Calculated properties

1. [CrO3(C2H5NO2)] species in an aqueous medium, tetrahedral, singlet, ligand bound by 1 carboxyl O, protonated at amine N; ligand, in any protonation state: glycinate: B3LYP-D4/C-PCM with no outer waters length of the bond between Cr and the carboxyl O of the ligand 1.838 Å, shortest Cr=O distance 1.593 Å, longest Cr–O(oxo) distance 1.604 Å